1. 3C-SiC (F-43m), P on Si's site next to a vacancy of C, in its lowest form at each charge: HSE06 (remark: not checked against measurements) thermodynamic transition level ε(+2/+1) relative to the valence band maximum at a hydrostatic volumetric strain of -1.5% 1.053 eV, thermodynamic transition level ε(+2/+1) relative to the valence band maximum at a hydrostatic volumetric strain of +1.5% 1.086 eV, Ev-referenced +2/+1 charge-state transition energy at +2% biaxial strain in the (001) plane, most favourable orientation 0.939 eV, defect level E(+2/+1) − Ev in the most stable orientation, uniaxially stressed along [110] to -1% strain 0.952 eV, defect level E(+2/+1) − Ev in the most stable orientation, uniaxially stressed along [110] to +1% strain 0.997 eV
2. alpha-quartz SiO2 (P3221), Al on Si's site next to a vacancy of O, in its lowest form at each charge: HSE06 (remark: its two charges lie on unlike sites or axes; not checked against measurements) thermodynamic transition level ε(+1/-1) relative to the valence band maximum at a hydrostatic volumetric strain of -1.5% 3.932 eV, thermodynamic transition level ε(+1/-1) relative to the valence band maximum at a hydrostatic volumetric strain of +1.5% 3.932 eV, (+1/-1) charge transition level above the VBM at -2% biaxial strain in the (001) plane 3.948 eV, (+1/-1) charge transition level above the VBM at +2% biaxial strain in the (001) plane 3.924 eV, defect level E(+1/-1) − Ev in the most stable orientation, uniaxially stressed along [100] to -1% strain 3.935 eV, defect level E(+1/-1) − Ev in the most stable orientation, uniaxially stressed along [100] to +1% strain 3.915 eV
3. corundum (alumina), F_O–C_Al complex, lowest-energy configuration for each charge state: HSE06 (remark: the supercell may bias an open shell's anisotropy; not checked against measurements) thermodynamic transition level ε(+1/0) relative to the valence band maximum at a hydrostatic volumetric strain of -1.5% 4.754 eV, thermodynamic transition level ε(+1/0) relative to the valence band maximum at a hydrostatic volumetric strain of +1.5% 4.713 eV, (+1/0) charge transition level above the VBM at -2% biaxial strain in the (001) plane 4.870 eV, defect level E(+1/0) − Ev in the most stable orientation, uniaxially stressed along [100] to -1% strain 4.756 eV, defect level E(+1/0) − Ev in the most stable orientation, uniaxially stressed along [100] to +1% strain 4.673 eV
4. ordered Hf0.5Zr0.5O2 (Pc, #7), V_O–V_O complex, ordered alloy, ground-state structure in each charge state: HSE06 (remark: its two charges lie on unlike sites or axes; not checked against measurements) thermodynamic transition level ε(0/-2) relative to the valence band maximum at a hydrostatic volumetric strain of -1.5% 4.998 eV, thermodynamic transition level ε(0/-2) relative to the valence band maximum at a hydrostatic volumetric strain of +1.5% 4.929 eV, (0/-2) charge transition level above the VBM at -2% biaxial strain in the (001) plane 4.909 eV, (0/-2) charge transition level above the VBM at +2% biaxial strain in the (001) plane 4.993 eV, ε(0/-2) − E_VBM under [100] uniaxial stress at -1% strain 4.915 eV, ε(0/-2) − E_VBM under [100] uniaxial stress at +1% strain 4.998 eV